Task: estimate the DFT-PBE result for B20 MnSi.
Answer: density ρ 5.98 g/cc, E_compound − E_competing phases -73 meV atom⁻¹, cohesive energy 4.68 eV per atom and total DOS at the Fermi energy 0.55 per eV per atom
In experiments on it, the density is 5.85 g/cm³ (cubic, theoretical density).

Task: estimate the DFT-r2SCAN result for TiNiH3 (Cmcm).
Answer: density ρ 5.35 g/cc, E_compound − E_competing phases -11 meV atom⁻¹, cohesive energy 3.62 eV per atom and total DOS at the Fermi energy 0.32 per eV per atom

Q: What does DFT-r2SCAN give for Os9Al7 (Pm-3m)?
A: The density ρ is 14.49 g/cc, the E_compound − E_competing phases is 72 meV atom⁻¹, the cohesive energy is 6.48 eV per atom and the total DOS at the Fermi energy is 0.52 per eV per atom.

Task: estimate the r2SCAN+rVV10 result for Cd2GeS4 (Fd-3m).
Answer: density ρ 4.75 g/cc, E_compound − E_competing phases 118 meV atom⁻¹ and cohesive energy 3.23 eV per atom

Task: estimate the r2SCAN+rVV10 result for CdTc2Te3 (I-4m2).
Answer: density ρ 6.73 g/cc, E_compound − E_competing phases 664 meV atom⁻¹, cohesive energy 3.35 eV per atom and total DOS at the Fermi energy 0.82 per eV per atom

Q: What does r2SCAN+U give for FeThRuO6 (P21/m)?
A: The density ρ is 6.96 g/cc.

Task: estimate the r2SCAN+D4 result for BiCdO2I (P4mm).
Answer: density ρ 6.98 g/cc

Task: estimate the DFT-r2SCAN result for MnCoB2 (Pmn21).
Answer: density ρ 7.02 g/cc, E_compound − E_competing phases 43 meV atom⁻¹, cohesive energy 5.42 eV per atom and total DOS at the Fermi energy 0.27 per eV per atom

Q: What does r2SCAN+U give for Sr2CoSi2O7 (P42/mnm)?
A: The density ρ is 4.00 g/cc and the E_compound − E_competing phases is 12 meV atom⁻¹.

Task: estimate the DFT-r2SCAN result for MnAs (P63/mmc).
Answer: density ρ 6.03 g/cc, E_compound − E_competing phases 30 meV atom⁻¹, cohesive energy 3.47 eV per atom and total DOS at the Fermi energy 0.30 per eV per atom
In experiments on MnAs (hexagonal, P63/mmc), the density is 6.2 g/cm³ (X-ray diffraction).

Q: What does DFT-r2SCAN give for Li3LaAs2 (P-3m1)?
A: The density ρ is 4.45 g/cc, the E_compound − E_competing phases is -19 meV atom⁻¹ and the cohesive energy is 3.58 eV per atom.

Q: What does r2SCAN+rVV10 give for NaAcTc2O6 (Cmcm)?
A: The density ρ is 7.34 g/cc, the E_compound − E_competing phases is -20 meV atom⁻¹ and the cohesive energy is 5.88 eV per atom.

Q: What does DFT-PBE give for RhAs (P213)?
A: The density ρ is 9.50 g/cc, the E_compound − E_competing phases is 131 meV atom⁻¹, the cohesive energy is 4.69 eV per atom and the total DOS at the Fermi energy is 0.05 per eV per atom.
As measured, RhAs (cherepanovite, Pnma) has a density of 9.72 g/cm³.

Task: estimate the DFT-PBE result for Sm3Zn11 (Immm).
Answer: density ρ 7.49 g/cc, E_compound − E_competing phases -6 meV atom⁻¹ and total DOS at the Fermi energy 0.50 per eV per atom

Task: estimate the DFT-r2SCAN result for YPdGa2 (Cmcm).
Answer: density ρ 7.58 g/cc, E_compound − E_competing phases -35 meV atom⁻¹, cohesive energy 4.33 eV per atom and total DOS at the Fermi energy 0.38 per eV per atom

Task: estimate the DFT-r2SCAN result for CaZrO3 (R3c).
Answer: density ρ 4.50 g/cc and cohesive energy 6.84 eV per atom
When CaZrO3 (perovskite type, Pnma) is measured, the density is 4.621 g/cm³ (X-ray cell volume).